Q: What does r²SCAN give for the (10-1) facet of HfTa2C3 in C2/m?
A: The surface energy σ is 1.80 J/m^2.